First-principles data

Formula & Space group & Functional & Elastic stiffness c13 [GPa] & Elastic stiffness c33 [GPa] & Elastic stiffness c44 [GPa] & Poisson's ratio (Voigt–Reuss–Hill average) & Polycrystalline P-wave velocity [km s⁻¹] & Isotropic aggregate V$_S$ [km s⁻¹] \\
\hline
trigonal WAlCN & P3m1, no. 156 & DFT (PBE) & 120.7 & 419.8 & 41.75 & 0.340 & 6.165 & 3.037 \\